DFT results

## amorphous InGaZnO4 (cooled at 3 K/ps), O atom (bonded to 1 In, 1 Ga and 1 Zn; to 1 In, 1 Ga and 2 Zn without the defect; 3.59 Å from the defect) at interstitial H (charge -1; as a hydroxyl; nearest metals Ga at 2.4 Å, Zn at 2.6 Å, Ga at 2.6 Å, In at 2.7 Å and In at 2.9 Å)
DFT (r2SCAN) results
remark: not checked against measurements; a learned potential made the glass; metals trap two of the electrons, and in HSE06 such forms are almost never as stable as charge +1; includes a lasting rearrangement of the glass; without the cell's charged background, about 0.2 eV higher per unit of positive charge; with the core hole its sign may differ
initial-state O 1s core-level binding energy shift relative to the O average in the defect-free film: -0.79 eV
initial-state oxygen 1s core-electron binding energy minus that of the same atom without the defect: -0.67 eV